DFT results

DFT (r2SCAN) gives a Hg2Ca(11-20) slab [P6/mmm, hexagonal] (film thickness 12.2 Å) a workfunction of 3.9 eV.
PBEsol+DMFT gives a (10-10)-cut slab of V2Nb4C3 (~9 Å thick ({11-20} of the parent hexagonal lattice)) a maximum PM-phase persistent d-shell moment of 0.423 μ_B, a maximum instantaneous local moment of a d shell of 1.888 μ_B and a quasiparticle mass renormalization of 1.220.
r2SCAN+D3(BJ) gives substitutional Se on the O site (Se_O) in orthorhombic mercury(II) oxide (1-in-16 replacement) a unit cell dimension a of 6.710 Å, a b-axis lattice constant of 5.605 Å, a cell parameter along the c axis of 3.629 Å, a doped-site bond distance d_avg, averaged over the 2 nearest neighbours of 2.410 Å and a lattice volume change on a per-atom basis of 4.994 %.
DFT (PBEsol) predicts that the (100) surface of Ti2RhSi2 [C2/m] (8.6 Å film) has a mean density of states in a window of roughly ±0.2 eV centred on EF of 0.760 states/eV per atom.
DFT (LDA) gives substitutional Se on the C site (Se_C) in H-phase AlTi2C (1-in-8 replacement) a mean density of states in a window of roughly ±0.4 eV centred on EF of 0.458 states/eV per atom.
DFT (r2SCAN) gives a ZnCaO2(001) slab [Pnma, orthorhombic] (film thickness 10.7 Å) a surface energy per unit area of 1.4 J/m2.
DFT (PBEsol) gives a CsO3Br(11-20) slab [R3m, rhombohedral] (film thickness 9.7 Å) an EA of 2.4 eV.
hybrid DFT (HSE06) predicts that Ca3BaSb2O [I4mm, tetragonal] has an elastic stiffness c44 of 22.58 GPa, a νH of 0.224, a longitudinal sound velocity vl (polycrystalline) of 4.126 km/s, a transverse acoustic velocity vT in polycrystalline form of 2.461 km/s and a Debye temperature from elastic constants of 265.4 K.
DFT (r2SCAN) gives neutral Ti on the Pd site (Ti_Pd) (next to 8 Pd and 4 Ti) in InPd6Ti [P4/mmm, tetragonal] (pure-element reservoirs, 32-atom supercell) a defect formation energy of 0.0 eV.
DFT (PBEsol) gives substitutional Pt on the Co site (Pt_Co) (5-fold site) in Co3RhLa2As4 [C222, orthorhombic] (1-in-9 replacement) a mean density of states in a window of roughly ±0.4 eV centred on EF of 0.610 states/eV per atom, a spin polarisation of the electronic states near the Fermi level of 3.99 %, a net magnetic moment of the simulation cell (spin only) of 2.572 μ_B and a max. atomic spin moment ms of 0.806 μ_B.
DFT (LDA) gives a 2D slab of Bi2Sb2Ga2Te9 a calculated widest band gap in the vicinity of the Fermi level of 0.734 eV and a calculated gap between the highest occupied and lowest unoccupied levels of 0.734 eV.
DFT (PBEsol) predicts that a neutral C monovacancy (V_C) in CuRbC2 [P42/mmc, tetragonal] (32 atoms/cell) has a net magnetic moment of the simulation cell (spin only) of 2 μ_B and a max. atomic spin moment ms of 0.906 μ_B.
DFT (r2SCAN) predicts that Na4C4P3N [Fmm2, orthorhombic] has a ρ of 1.619 g/cc, an avg. NN distance rNN of 1.827 Å, a unit cell dimension a of 8.404 Å, a b-axis lattice constant of 10.81 Å, a cell parameter along the c axis of 11.16 Å and a mean nearest-neighbour distance of N of 1.175 Å.
DFT (LDA) gives D022 Pd3Ta [I4/mmm, tetragonal] a mean density of states in a window of roughly ±0.4 eV centred on EF of 0.408 states/eV per atom.
hybrid DFT (HSE06) predicts that a neutral N monovacancy (V_N) in niobium nitride (NbN) [P-62m, hexagonal] (36-atom supercell, N-rich conditions) (remark: doubtful: it includes the strain energy of another functional's geometry) has a defect formation energy of 3.4 eV.
r2SCAN+SOC predicts that La substituting for Sc in Sc4TiN4 [I4/m] (1 in 16) has a mean density of states in a window of roughly ±0.4 eV centred on EF of 0.426 states/eV per atom.
HISS gives PdAg2PtMg2 [Pm, monoclinic] (remark: doubtful: it includes the strain energy of another functional's geometry) a Mg2PtPd3–Mg2PtAg3 mixing energy (Cmmm endmembers as reference) of -23.39 meV per atom.
r2SCAN+rVV10 gives a Mn3Ta2Hf(110) slab [P4/mmm, tetragonal] (film thickness 8.6 Å) (remark: doubtful: it includes the strain energy of another functional's geometry) a surface energy per unit area of 2.8 J/m2.
MS0 predicts that a (110)-cut slab of BiCuCa (approx. thickness 9 Å, Ba instead of the outermost Ca) has a mean density of states in a window of roughly ±0.2 eV centred on EF of 0.194 states/eV per atom.
hybrid DFT (HSE06) gives substitutional Si on the As site (Si_As) in CaSrRb2As2 [P-4m2, tetragonal] (1-in-8 replacement) (remark: doubtful: it includes the strain energy of another functional's geometry) a ΔE_sub of 3.0 eV.
DFT (PBEsol) gives substitutional Hf on the W site (Hf_W) in Rh3W [P63/mmc, hexagonal] (1-in-6 replacement) (remark: doubtful: the average over energy may be far from the value at the Fermi level itself, and can even change the other way) a mean density of states in a window of roughly ±0.4 eV centred on EF of 0.662 states/eV per atom.
DFT (r2SCAN) predicts that neutral S on the Pd site (S_Pd) in AgPdS4 [P2/c, monoclinic] (24 atoms/cell) (remark: doubtful: the cell's symmetry or starting geometry may have kept it from a lower structure) has a mean radial shift ⟨Δr⟩ of the defect's first neighbours (negative if inward) of 0.050 Å and a displacement d_max of the most displaced host atom of 0.153 Å.
DFT (PBEsol) gives substitutional S on the Se site (S_Se) (3-fold site) in a sheet of Bi2Se2Te (7.14% S doping) (remark: doubtful) an EA of 4.5 eV.
r2SCAN+D3(BJ) gives SnAg4Sb [P4/mmm, tetragonal] an average volume per atom of 20 Å³/atom.